1. YCoSi (P63/mmc): DFT-r2SCAN shear modulus 38 GPa, elastic modulus 102 GPa
2. BaVO3 (I4/mcm): r²SCAN+U shear modulus 109 GPa, elastic modulus 266 GPa
3. calcium scandium oxide (Fd-3m): DFT-r2SCAN shear modulus 52 GPa, elastic modulus 139 GPa
4. NbRh2Pd (R-3m): DFT-r2SCAN shear modulus 111 GPa, elastic modulus 291 GPa
5. Mn9Te2Cl16 (Pnnm): r²SCAN+rVV10 shear modulus 21 GPa, elastic modulus 55 GPa
6. Mg2RhPt (Fm-3m): DFT-r2SCAN shear modulus 68.5 GPa, elastic modulus 176 GPa
7. Li2Pd(OH)6 (P-3): r²SCAN+rVV10 shear modulus 32 GPa, elastic modulus 79 GPa
8. NaSc2Ti2VN6 (P-3m1): DFT-PBEsol shear modulus 130 GPa, elastic modulus 320 GPa
9. Pd12GeSi5 (P-62m): DFT-PBEsol shear modulus 56 GPa, elastic modulus 153 GPa
10. MgSc2O4 (Pbam): DFT-r2SCAN shear modulus 84 GPa, elastic modulus 217 GPa
11. ScTi2N (Cmmm): DFT-r2SCAN shear modulus 74 GPa, elastic modulus 187 GPa
12. Ta4As3 (I-43d): DFT-r2SCAN shear modulus 66 GPa, elastic modulus 177 GPa
13. MgCoCu (P-4m2): DFT-r2SCAN shear modulus 49 GPa, elastic modulus 127 GPa
14. FeAlSi2 (Cmcm): DFT-r2SCAN shear modulus 99 GPa, elastic modulus 247 GPa
15. BeB2O4 (Cc): DFT-r2SCAN shear modulus 175 GPa, elastic modulus 424 GPa
16. V2Pd7Te2 (Amm2): DFT-PBEsol shear modulus 40 GPa, elastic modulus 110 GPa